Simulation summary

F3Na3O3Te (R3, rhombohedral) | PBEsol | polycrystalline shear modulus in the Voigt-Reuss-Hill approximation 24.43 GPa | VRH Young's modulus 61.93 GPa | second-order elastic constant C11 88.76 GPa | second-order elastic constant C12 35.98 GPa | second-order elastic constant C13 25.12 GPa
Ca4GeMg4Sn3 (I4mm, tetragonal) | MACE-MPA-0 (machine-learned potential) | polycrystalline shear modulus in the Voigt-Reuss-Hill approximation 25.05 GPa | VRH Young's modulus 62.55 GPa | highest Γ-point phonon frequency of the simulation cell 258.0 cm^-1 | CaMgSn–CaMgGe mixing energy (P4/nmm endmembers as reference) 8.754 meV/atom | ν_VRH 0.248 | polycrystalline P-wave velocity 4.568 km/s
A15 Mo3Pt (Pm-3n) | r²SCAN | polycrystalline shear modulus in the Voigt-Reuss-Hill approximation 88.48 GPa | VRH Young's modulus 240.5 GPa | second-order elastic constant C11 517.9 GPa | second-order elastic constant C12 167.9 GPa | second-order elastic constant C44 53.95 GPa | ν_VRH 0.359
HgCd2STe2 (C2) | PBEsol | polycrystalline shear modulus in the Voigt-Reuss-Hill approximation 18.15 GPa | VRH Young's modulus 47.58 GPa | ν_VRH 0.310 | polycrystalline P-wave velocity 3.011 km/s | polycrystalline transverse sound velocity 1.579 km/s
CoTi5 (Cmmm, orthorhombic) | MACE-MPA-0 (machine-learned potential) | polycrystalline shear modulus in the Voigt-Reuss-Hill approximation 42.07 GPa | VRH Young's modulus 113.3 GPa | ν_VRH 0.346 | polycrystalline P-wave velocity 5.794 km/s | polycrystalline transverse sound velocity 2.810 km/s | Debye temperature derived from elastic moduli 377.1 K
Zr2TiSn (P4/mmm) | SevenNet-l3i5 (machine-learned potential) | polycrystalline shear modulus in the Voigt-Reuss-Hill approximation 25.80 GPa | VRH Young's modulus 71.68 GPa | second-order elastic constant C11 129.2 GPa | second-order elastic constant C12 89.45 GPa | second-order elastic constant C13 99.23 GPa | second-order elastic constant C33 140.0 GPa
Cr2Zn (I4/mmm, tetragonal) | PET-OMat-S (machine-learned potential) (remark: not the ground state; doubtful: the cell is unstable against strain in DFT) | polycrystalline shear modulus in the Voigt-Reuss-Hill approximation 40.35 GPa | VRH Young's modulus 53.51 GPa | second-order elastic constant C11 71.55 GPa | second-order elastic constant C12 -63.06 GPa | second-order elastic constant C13 2.07 GPa | second-order elastic constant C33 128.7 GPa
AlGaInP3 (Pmm2, orthorhombic) | GFN1-xTB (tight binding) | polycrystalline shear modulus in the Voigt-Reuss-Hill approximation 33.09 GPa | VRH Young's modulus 86.08 GPa | ν_VRH 0.301 | theoretical Vickers hardness (H_v, empirical model) 4.996 GPa | polycrystalline P-wave velocity 5.644 km/s | polycrystalline transverse sound velocity 3.012 km/s
Al2CS (I-42d, tetragonal) | PET-OMat-S+D3(BJ) (machine-learned potential) | polycrystalline shear modulus in the Voigt-Reuss-Hill approximation 68.67 GPa | VRH Young's modulus 172.4 GPa | second-order elastic constant C11 179.3 GPa | second-order elastic constant C12 82.76 GPa | second-order elastic constant C13 90.91 GPa | second-order elastic constant C33 170.5 GPa
Ga4PAs2Sb (R3m) | PBEsol | polycrystalline shear modulus in the Voigt-Reuss-Hill approximation 37.19 GPa | VRH Young's modulus 93.92 GPa | second-order elastic constant C11 119.0 GPa | second-order elastic constant C12 44.71 GPa | second-order elastic constant C13 32.81 GPa | second-order elastic constant C33 134.7 GPa
Al2Nb3TaV6 (R3m, rhombohedral) | PET-OMat-S (machine-learned potential) | polycrystalline shear modulus in the Voigt-Reuss-Hill approximation 60.51 GPa | VRH Young's modulus 162.2 GPa | highest Γ-point phonon frequency of the simulation cell 445.9 cm^-1 | Nb2V3Al–Ta2V3Al mixing energy (R-3m endmembers as reference) -0.649 meV/atom | ν_VRH 0.340 | polycrystalline P-wave velocity 5.816 km/s
Mg4SSe2Te (P-4m2, tetragonal) | LDA | polycrystalline shear modulus in the Voigt-Reuss-Hill approximation 14.69 GPa | VRH Young's modulus 40.11 GPa | second-order elastic constant C11 76.50 GPa | second-order elastic constant C12 32.25 GPa | second-order elastic constant C13 44.40 GPa
SnPb5SiC (I-4) | PET-OMat-S (machine-learned potential) | polycrystalline shear modulus in the Voigt-Reuss-Hill approximation 14.20 GPa | VRH Young's modulus 38.00 GPa | second-order elastic constant C11 51.99 GPa | second-order elastic constant C12 34.84 GPa | second-order elastic constant C13 32.25 GPa | second-order elastic constant C33 50.24 GPa
GaPtTa (F-43m, cubic) | r²SCAN | polycrystalline shear modulus in the Voigt-Reuss-Hill approximation 77.96 GPa | VRH Young's modulus 206.3 GPa | second-order elastic constant C11 263.1 GPa | second-order elastic constant C12 159.6 GPa | second-order elastic constant C44 102.6 GPa
As2CrZr (P-3m1, trigonal) | SevenNet-0 (machine-learned potential) | polycrystalline shear modulus in the Voigt-Reuss-Hill approximation 47.40 GPa | VRH Young's modulus 125.2 GPa | second-order elastic constant C11 145.8 GPa | second-order elastic constant C12 84.26 GPa | second-order elastic constant C13 105.1 GPa | second-order elastic constant C33 192.3 GPa
InMg3N (Pm-3m, cubic) | PET-OMAD-S (machine-learned potential) | polycrystalline shear modulus in the Voigt-Reuss-Hill approximation 41.45 GPa | VRH Young's modulus 103.4 GPa | second-order elastic constant C11 107.3 GPa | second-order elastic constant C12 48.88 GPa | second-order elastic constant C44 52.42 GPa | ν_VRH 0.248